First-principles data

At the WC level, BaN2 in C2/c shows a density of states within about 0.2 eV of the Fermi level of 0.469 states/eV per atom, a Drude plasma energy (mean over directions) of 4.780 eV and a resistivity times mean free path, ρλ (mean over directions) of 12.79 10⁻¹⁶ Ω m².

At the DFT (LDA) level, CsNaLiAs in R3m shows a volume of 30.1 Å³ per atom.

According to r2SCAN+rVV10, Pb3ZnS3Te in R3m has a volume of 28.1 Å³ per atom.

At the DFT (PBEsol) level, Ca2YLuCo4Ge4 in C2/m shows a density of 6.760 g/cm³, a mean distance to the nearest neighbour of 2.560 Å, a lattice constant a of 16.27 Å, a lattice constant b of 4.106 Å, a lattice constant c of 7.119 Å and a β of the conventional cell of 115.9 °.

According to GAM, CaZn2SnSi in I-4m2 has a density of states within about 0.2 eV of the Fermi level of 0.166 states/eV per atom.

At the DFT (r2SCAN) level, Be2Cd2SeS3 in Pm shows an electron effective mass of 0.26 electron masses.

According to BEEF-vdW, HfPd2Te6 in R-3 has a volume of 29.2 Å³ per atom.

At the rev-vdW-DF2 level, V6Pd2CuAu in Amm2 shows a density of states within about 0.2 eV of the Fermi level of 0.858 states/eV per atom.

At the DFT (PBEsol) level, MgCdAs4 in F222 (1 + 1 superlattice) shows a bulk modulus of 43 GPa.

At the PET-OMAD-S (machine-learned potential) level, BaRh2Sn in R-3m (+1.5% uniaxial strain along [0001]) shows a volume of 24.4 Å³ per atom.

At the DFT (r2SCAN) level, Y3AsSe2 in C2/m shows a density of states within about 0.4 eV of the Fermi level of 0.404 states/eV per atom and a highest zone-centre vibration of the computed cell of 215.4 cm⁻¹.

At the MACE-MPA-0 (machine-learned potential) level, LaTiPd2 in P4/mmm shows a bulk modulus of 87 GPa.

At the DFT (r2SCAN) level, Fr2Au6SeS3 in Cm shows a computed band gap of 2.42 eV.

According to rev-vdW-DF2, AlBN2 in Cm (biaxially strained by +1% in the (100) plane, cell otherwise fixed) has a computed band gap of 2.86 eV.

At the hybrid DFT (HSE06) level, VInF3 in Pm-3m (under biaxial strain of -2% in the (111) plane) shows a computed band gap of 2.30 eV.

According to DFT (r2SCAN), Lu2TaNbSe8 in C2 has a highest zone-centre vibration of the computed cell of 278.7 cm⁻¹ and an energy of mixing from LuNbSe4 and LuTaSe4 in the C2/c structure of -0.133 meV/atom.

At the r2SCAN+D3(BJ) level, MgGeP2 in I-42d (+2.4% uniaxial strain along [001], other dimensions held) shows a lowest optical phonon at the zone centre (negative if imaginary) of 115.2 cm⁻¹, a mean electronic relative permittivity of 8.428 and a long-wavelength refractive index (mean over directions) of 2.903.

At the optB88-vdW level, Hf3Se4Te2 in C2/m (-4.5% biaxial strain in the (100) plane, other dimensions held) shows a density of states within about 0.2 eV of the Fermi level of 0.184 states/eV per atom, an energy relative to the unstrained cell of 38.33 meV/atom and a mean in-plane stress, positive in tension of -5.349 GPa.

At the BEEF-vdW level, Na2ThBr6 in P-31m (remark: doubtful) shows a hole mass (harmonic mean over directions) of 2.599 m_e.

At the HISS level, MgAg2SiTe4 in I-4 (remark: doubtful) shows an electron effective mass of 0.17 electron masses.

At the vdW-DF2 level, NiAl4 in R-3m (remark: doubtful: it relaxed to a cell whose proportions differ from the given one's by over 8%) shows a density of states within about 0.2 eV of the Fermi level of 0.447 states/eV per atom.

At the DFT (PBEsol) level, Cs4Cu3Ag in Pmm2 shows a bulk modulus of 12 GPa.

According to DFT (PBEsol), Li2LuYSe4 in P2/m (at the lattice parameters of Li2LaYSe4) has a computed smallest direct gap of 1.536 eV.

According to DFT (PBEsol), K2Li2ZrSe4 in C222 has a formation energy of -1.26 eV per atom.

At the r2SCAN+D3(BJ) level, Al4ZrSiO10 in Amm2 shows an electron effective mass of 2.18 electron masses.

According to DFT (PBEsol), HfZr2Pd in P4/mmm has a volume of 19.8 Å³ per atom.

At the revTPSS level, LuRhH6 in R-3m (remark: doubtful: the result may have an error that comes from the set-up or the analysis) shows a volume of 7.2 Å³ per atom.

According to DFT (PBEsol), MnIr2 in Cmmm has a density of states within about 0.2 eV of the Fermi level of 1.013 states/eV per atom, a spin polarisation near the Fermi level of 8.69 %, a shear modulus (Hill average) of 186.0 GPa, a Young's modulus (Hill average) of 425.1 GPa, a largest spin moment on one atom of 2.121 μB and a Poisson's ratio (Hill average) of 0.143.

According to SevenNet-l3i5 (machine-learned potential), ZrTiPbO2 in Cmcm (remark: doubtful: it relaxed to a cell whose proportions differ from the given one's by over 8%) has a formation energy of -1.90 eV per atom.

According to hybrid DFT (HSE06), Mg2AsI in R3m has a computed band gap of 1.90 eV.

At the vdW-DF2 level, VAsO5 in P4/nmm shows an electron effective mass of 1.42 electron masses.

At the LAK level, LuRuSn in P4/nmm shows a volume of 22.8 Å³ per atom.